Calculated properties

When Ti8Ta in I4/mmm is calculated with PET-OMat-S (machine-learned potential), the V/N is 17.4 Å³/atom. We ran AM05 on Ga_Co in RhCoAl₂ in Fm3̄m (on 1 of 8 sublattice sites) and found that its N(E) within ~0.4 eV of E_F is 0.474 states/eV per atom. When ZrSiTe in P4/nmm is calculated with r2SCAN+D3(BJ), the lattice parameter a is 3.664 Å, the cell length c is 9.985 Å, the mass density is 6.118 g/cm3, the average nearest-neighbor distance is 2.775 Å and the mean interlayer distance is 9.986 Å. Experimentally, it has a = 3.69, c = 9.56 Å (PbFCl type, X-ray diffraction) and a density of 6.309 g/cm³ (tetragonal, X-ray density from lattice parameters). We ran LAK on V_As⁰ (next to 3 Al and 1 Ga) in In₂GaAlAs₄ in R3m (32-atom host supercell, chemical potentials taken from the elemental phases) (remark: doubtful: it includes the strain energy of another functional's geometry) and found that its defect formation energy is 4.09 eV. We ran rMS-RPBEl on Mg₃CdZn₂S₆ in Cm and found that its calculated width of the largest electronic gap close to E_F is 2.659 eV and its calculated E_LUMO − E_HOMO is 2.659 eV. We ran DFT (LDA) on Hf₃WC₄ in C2/m and found that its N(E) within ~0.4 eV of E_F is 0.227 states/eV per atom. When TaSn₂ in P6₂22 is calculated with hybrid DFT (HSE06), the N(E) within ~0.2 eV of E_F is 0.412 states/eV per atom. We ran DFT (PBEsol) on Nb₄RhPt₃ in P4/mmm and found that its V/N is 15.7 Å³/atom.